DFT results

r²SCAN + spin-orbit coupling gives Ba₂CaBi₂ [Cmc2₁, no. 36] (remark: The undoped crystal's own electrons and holes change the coefficient by 10 μV/K or more up to 10¹⁸ per cm³ at 900 K, and the second set's often at heavier doping and lower temperature too. Those values hang on the gap, and on giving electrons and holes the same relaxation time. r2SCAN usually makes a gap too narrow. HSE06 gives these bands a gap of 0.95 eV) an undoped conductivity σ along lattice vector a divided by scattering time τ at 600 K of 0.0022 ×10¹⁸ per Ω m s, an undoped conductivity σ along lattice vector a divided by scattering time τ at 900 K of 0.059 ×10¹⁸ per Ω m s, a σbb/τ at zero doping and T = 600 K of 0.00059 ×10¹⁸ per Ω m s, a σbb/τ at zero doping and T = 900 K of 0.016 ×10¹⁸ per Ω m s, an undoped electrical conductivity over relaxation time along the c axis at 600 K of 0.0010 ×10¹⁸ per Ω m s and an undoped electrical conductivity over relaxation time along the c axis at 900 K of 0.025 ×10¹⁸ per Ω m s.
HSE06 + spin-orbit coupling predicts that AgScHfS4 [Imma] has an undoped conductivity σ divided by scattering time τ at 900 K of 0.00036 ×10¹⁸ per Ω m s.
r²SCAN + spin-orbit coupling gives NaNbS2 [P63/mmc] (remark: The undoped crystal's own electrons and holes change the coefficient by 10 μV/K or more up to 10¹⁹ per cm³ at 900 K, and the second set's often at heavier doping and lower temperature too. Those values hang on the gap, and on giving electrons and holes the same relaxation time. r2SCAN usually makes a gap too narrow. HSE06 gives these bands a gap of 1.12 eV) an undoped conductivity σ divided by scattering time τ at 600 K of 0.0037 ×10¹⁸ per Ω m s and an undoped conductivity σ divided by scattering time τ at 900 K of 0.085 ×10¹⁸ per Ω m s.
r²SCAN + spin-orbit coupling gives Hg2SeS [I-42d] (remark: The undoped crystal's own electrons and holes change the coefficient by 10 μV/K or more up to 10¹⁹ per cm³ at 300 K, up to 10²⁰ at 600 K and up to 10²⁰ at 900 K, and the second set's often at heavier doping and lower temperature too. Those values, of which some even have their sign reversed, hang on the gap, and on giving electrons and holes the same relaxation time. r2SCAN can close a real gap. HSE06 gives these bands a gap of 0.01 eV) an undoped conductivity σ divided by scattering time τ at 300 K of 0.89 ×10¹⁸ per Ω m s, an undoped conductivity σ divided by scattering time τ at 600 K of 2.3 ×10¹⁸ per Ω m s and an undoped conductivity σ divided by scattering time τ at 900 K of 4.1 ×10¹⁸ per Ω m s.
HSE06 + spin-orbit coupling gives HgAsP [R3m] an undoped conductivity σ along lattice vector a divided by scattering time τ at 600 K of 0.015 ×10¹⁸ per Ω m s, an undoped conductivity σ along lattice vector a divided by scattering time τ at 900 K of 0.25 ×10¹⁸ per Ω m s, an undoped electrical conductivity over relaxation time along the c axis at 600 K of 0.023 ×10¹⁸ per Ω m s and an undoped electrical conductivity over relaxation time along the c axis at 900 K of 0.40 ×10¹⁸ per Ω m s.
r²SCAN + spin-orbit coupling predicts that ScInSe₂ [R3m, no. 160] (remark: The undoped crystal's own electrons and holes change the coefficient by 10 μV/K or more up to 10¹⁹ per cm³ at 300 K, up to 10¹⁹ at 600 K and up to 10²⁰ at 900 K, and the second set's often at heavier doping and lower temperature too. Those values, of which some even have their sign reversed, hang on the gap, and on giving electrons and holes the same relaxation time. r2SCAN usually makes a gap too narrow. HSE06 gives these bands a gap of 0.36 eV) has an undoped conductivity σ divided by scattering time τ at 300 K of 0.56 ×10¹⁸ per Ω m s, an undoped conductivity σ divided by scattering time τ at 600 K of 2.5 ×10¹⁸ per Ω m s and an undoped conductivity σ divided by scattering time τ at 900 K of 5.3 ×10¹⁸ per Ω m s.
r²SCAN + spin-orbit coupling gives monoclinic barium bismuthate [C2/m, no. 12] (remark: The undoped crystal's own electrons and holes change the coefficient by 10 μV/K or more up to 10¹⁸ per cm³ at 300 K, up to 10²⁰ at 600 K and up to 10²⁰ at 900 K, and the second set's often at heavier doping and lower temperature too. Those values, of which some even have their sign reversed, hang on the gap, and on giving electrons and holes the same relaxation time. r2SCAN usually makes a gap too narrow. HSE06 gives these bands a gap of 0.59 eV) an electrical conductivity per relaxation time σ/τ of the undoped material in its most conductive direction at 300 K of 0.076 ×10¹⁸ per Ω m s, an electrical conductivity per relaxation time σ/τ of the undoped material in its most conductive direction at 600 K of 1.6 ×10¹⁸ per Ω m s, an electrical conductivity per relaxation time σ/τ of the undoped material in its most conductive direction at 900 K of 5.4 ×10¹⁸ per Ω m s, an intrinsic conductivity per relaxation time σ/τ at 300 K along the second most conductive axis of 0.048 ×10¹⁸ per Ω m s, an intrinsic conductivity per relaxation time σ/τ at 600 K along the second most conductive axis of 1.1 ×10¹⁸ per Ω m s and an intrinsic conductivity per relaxation time σ/τ at 900 K along the second most conductive axis of 4.0 ×10¹⁸ per Ω m s.